Pt7Si in Fm-3m by DFT (PBEsol) -> theoretical density 19.55 g cm⁻³, average distance from each atom to its closest neighbor 2.756 Å, unit-cell parameter a 7.794 Å, mean distance d_avg of the 12 nearest atoms from the Pt site 2.756 Å
Ni3Mn2CoW6 in P4mm, #99 by DFT (PBEsol) -> theoretical density 15.25 g cm⁻³, average distance from each atom to its closest neighbor 2.628 Å, unit-cell parameter a 2.637 Å, cell length c 22.67 Å, mean distance d_avg of the 12 nearest atoms from the W site 2.649 Å
InSb4Al2N7 in R3m, #160 by DFT (PBEsol) -> theoretical density 5.831 g cm⁻³, average distance from each atom to its closest neighbor 2.071 Å, unit-cell parameter a 3.258 Å, cell length c 70.04 Å, mean distance d_avg of the 4 nearest atoms from the Sb site 2.338 Å
Mo2RhAl in P4/mmm by r2SCAN meta-GGA -> theoretical density 9.046 g cm⁻³, average distance from each atom to its closest neighbor 2.745 Å, unit-cell parameter a 2.752 Å, cell length c 7.797 Å, mean distance d_avg of the 12 nearest atoms from the Al site 2.762 Å
CoCrCaC2 in I-4m2, #119 by r2SCAN meta-GGA -> theoretical density 4.736 g cm⁻³, average distance from each atom to its closest neighbor 2.148 Å, unit-cell parameter a 3.510 Å, cell length c 9.962 Å, mean distance d_avg of the 4 nearest atoms from the Cr site 1.938 Å
CClN in P4/nmm, #129 by HSE06+D3 -> theoretical density 1.517 g cm⁻³, average distance from each atom to its closest neighbor 1.306 Å, unit-cell parameter a 4.861 Å, cell length c 5.694 Å, avg. 1NN shell distance (Cl site) 1.604 Å
Pb3ZrPd2 in Fmm2, #42 by DFT (PBEsol) -> theoretical density 11.78 g cm⁻³, average distance from each atom to its closest neighbor 2.850 Å, unit-cell parameter a 5.854 Å, b lattice parameter 9.593 Å, cell length c 9.297 Å, mean distance d_avg of the 15 nearest atoms from the Zr site 3.340 Å
CoFe2LuC in P4/mmm, #123 by r2SCAN meta-GGA -> theoretical density 9.431 g cm⁻³, average distance from each atom to its closest neighbor 2.149 Å, unit-cell parameter a 3.959 Å, cell length c 4.018 Å, mean distance d_avg of the 12 nearest atoms from the Lu site 2.813 Å
FeMn5 in Cmmm, #65 by r2SCAN meta-GGA (remark: doubtful: the run may have ended in a false, metastable or unconverged electronic or spin state) -> theoretical density 6.153 g cm⁻³
Ni3CrV4 in P4/mmm, #123 by DFT (PBEsol) -> theoretical density 7.604 g cm⁻³, average distance from each atom to its closest neighbor 2.482 Å, unit-cell parameter a 3.001 Å, cell length c 10.47 Å, avg. 1NN shell distance (Ni site) 2.618 Å
PtZnPb2O6 in R3, R3 order with 40% unlike pairs by DFT (PBEsol) -> theoretical density 9.392 g cm⁻³, average distance from each atom to its closest neighbor 2.042 Å, unit-cell parameter a 5.533 Å, cell length c 30.84 Å
Cr7Nb6 in R-3m, #166 by r2SCAN meta-GGA -> theoretical density 8.033 g cm⁻³, average distance from each atom to its closest neighbor 2.579 Å, unit-cell parameter a 4.899 Å, cell length c 27.50 Å, avg. 1NN shell distance (Cr site) 2.673 Å